First-principles data

| compound | symmetry | system | method | remark | result |
|---|---|---|---|---|---|
| PbGeIn₂F₁₀ | C2, no. 5 | - | PBEsol | - | atomic volume 16.9 Å^3/atom |
| Pt₆Pd | C2/m, no. 12 | - | SOGGA | doubtful: it includes the strain energy of another functional's geometry | heat of formation 0.00 eV per atom |
| Sr2Ga2Bi | Cmmm | on the lattice of Sr2Sn2Bi | r2SCAN | - | DOS within ~0.2 eV of EF 0.570 states/eV per atom |
| Ga₃BAs₄ | P3m1, no. 156 | - | SCAN | doubtful: it includes the strain energy of another functional's geometry | heat of formation -0.14 eV per atom |
| PbHg2S3 | Cc | - | LDA | - | heat of formation -0.30 eV per atom |
| CH₃F | P2₁/c, no. 14 | - | r²SCAN+D3(BJ) | - | atomic volume 8.7 Å^3/atom |
| Fe5Pb | P-3m1 | on the lattice of Fe5Ge | AM05 | - | magnetic moment 1.82 μB/atom |
| C₁₂H₄Br₄O₂ | P2₁/c, no. 14 | - | r²SCAN+D3(BJ) | - | shortest C–neighbor distance in the first coordination shell 1.079 angstrom; longest C bond length in the first coordination shell 1.470 angstrom |